Computed values

According to rVV10, gold oxychloride [P$\bar{1}$] has a density of electronic states g(E) within roughly 0.2 eV on either side of the Fermi level of 0.262 states/eV per atom.

According to PBEsol, FeAlGe [P4/nmm] (+6.75% shear strain between [110] and [001]) has a density of electronic states g(E) within roughly 0.2 eV on either side of the Fermi level of 0.627 states/eV per atom, an elastic strain energy of 12.10 meV per atom and a shear stress τ of 4.146 GPa.